DFT results

formula	space group	case	expt.	method	result
monoclinic Cd5Se2Te3	Cm, #8	-	CdSe0.4Te0.6 (alloy): band gap = 1.32 eV (minimum of gap versus composition)	TASK	calculated largest eigenvalue gap in the neighborhood of the Fermi level 1.745 eV; calculated gap between the highest occupied and lowest unoccupied levels 1.745 eV
orthorhombic RbAuCdS2	Pcca, #54	neutral Au-on-Cd antisite, periodic cell with 40 atoms	undoped RbAuCdS2 (orthorhombic): band gap = 2.81 eV	HSE06	calculated largest eigenvalue gap in the neighborhood of the Fermi level 1.741 eV; calculated gap between the highest occupied and lowest unoccupied levels 0.881 eV; total spin moment per cell 1 μB; max. atomic spin moment ms 0.236 μB
La2Ni2Ga	P4/mbm	(100) surface, 7.2 Å film	-	mBEEF	work function 2.51 eV
trigonal Co3Cu4Al	P3m1, #156	-	-	WC	near-Fermi-level density of states (DOS, window half-width ≈ 0.4 eV) 0.681 states/eV per atom; spin polarization near the Fermi level -47.07 %; max. atomic spin moment ms 1.657 μB